With DFT (r2SCAN), we obtain for the (1 1 -1) face of Cr₅Se₈ (C2/m) (terminated by Se over Se, Cr, Cr and 2 Se) a surface energy of 0.45 J m⁻². Calculations on the S self-interstitial (Sᵢ) in ZnBe₂S₃ (Fdd2) (defect formation energy minimized over growth conditions) with r²SCAN with HSE06 band edges yield a defect formation enthalpy with the Fermi energy at midgap of 2.93 eV. With r²SCAN+rVV10 with HSE06 band edges, we obtain for Ba on Au's site in K5AuP2 (P63/mmc) (in the growth that favours it most) (remark: further charges may be stable) a defect formation enthalpy with the Fermi energy at midgap of 1.57 eV. With r²SCAN with HSE06 band edges, we obtain for a vacancy on the Ge sublattice (V(Ge)) in Sn₃GeO₈ (Immm) (defect formation energy minimized over growth conditions) (remark: further charges may be stable) a charge-state -2 formation energy (E_F at the VB maximum) of 12.41 eV, a charge-state -3 formation energy (E_F at the VB maximum) of 14.40 eV and a charge-state -4 formation energy (E_F at the VB maximum) of 16.81 eV.